Calculated properties

| Crystal | Space group | Case | Method | Ionization potential [eV] |
|---|---|---|---|---|
| spinel zinc manganese oxide | - | (101) facet, terminated by a half layer of Mn over Zn, from the bulk band edges | r²SCAN+U | 4.26 |
| SrCl2·2H2O | C2/c | (001) facet, terminated by H over O and H, from the bulk band edges | r²SCAN+rVV10 | 7.44 |
| Cd4TeSe3 | P-43m | (110) surface, ending in Cd2Se2 over Cd2TeSe, from the bulk band edges | r²SCAN+rVV10 | 5.81 |
| BaMn2O3 | Immm | (011) facet, terminated by a half layer of Ba over O, from the bulk band edges | HSE | 2.83 |
| Al2TeSe2 | I4_1md | (110) facet, terminated by a half layer of Se over Al, from the bulk band edges | r²SCAN+rVV10 | 5.75 |
| Mg14CdZnO16 | Pmmm | (010) facet, terminated by Mg4O4 over Mg3ZnO4, from the bulk band edges | r²SCAN | 3.97 |
| barium magnesium tetrafluoride | Cmc2_1 | (100) facet, terminated by BaMgF4 over BaMgF4, from the bulk band edges | r²SCAN | 7.50 |
| Na3CoO3 | P-1 | (100) surface, ending in Na over Na and 2 O, from the bulk band edges | HSE | 3.78 |
| SrZnAsF | P4/nmm | (101) facet, terminated by As over ZnF, from the bulk band edges | r²SCAN | 4.47 |
| AuAlSe2 | P42/m | (100) surface, ending in half a plane of Au over Se, from the bulk band edges | HSE | 6.33 |
| LiBeP | P4/nmm | (101) facet, terminated by Li over Be, from the bulk band edges | r²SCAN | 3.54 |
| potassium tetrachlorocobaltate(II) | P2_1/c | (001) facet, terminated by K over Cl, from the bulk band edges | HSE | 6.42 |
| dipotassium dodecafluorododecaborate | C2/c | (110) facet, terminated by 2 F (out of 3 F) over a half layer of K, F (out of 3 F) and 2 B, from the bulk band edges | HSE | 7.11 |
| stannite copper iron tin sulfide | - | (001) facet, terminated by a half layer of Cu over 2 S, from the bulk band edges | r²SCAN | 4.91 |
| TlEuMo2O8 | P4/nnc | (100) facet, terminated by 2 O over 2 O and TlEuMo2, from the bulk band edges | HSE | 8.16 |
| CuInSeS | I2_12_12_1 | (011) facet, terminated by Se over In, from the bulk band edges | r²SCAN | 5.09 |